compound	system	theory	remark	result
C on Se's site beside C on Se's site across the layer in free-standing monolayer 2H-WSe2	-	HSE	such values missed their lab check	(-/2-) thermodynamic transition level above the valence band edge 1.81 eV; (-/2-) thermodynamic transition level below the conduction band edge 0.27 eV; ε(-1/-2) vs. vacuum -3.67 eV
InGaZnO₄ (amorphous, low density, 5.24 g/cm³)	Ga atom (bonded to 4 O; 3.20 Å from the defect) at an O vacancy with one H 2.6 Å away (charge -1; as H on metal; the missing O was bonded to 2 In and 2 Zn; the metals nearest to the vacant site are In at 1.6 Å, In at 2.0 Å, Zn at 2.2 Å, Zn at 2.3 Å and Ga at 3.4 Å)	HSE06 on r²SCAN geometries	such values missed their lab check; a learned potential made the glass; metals trap two of the electrons, and in HSE06 such forms are almost never as stable as charge +1	⁷¹Ga quadrupole coupling constant (C_Q) 26.5 MHz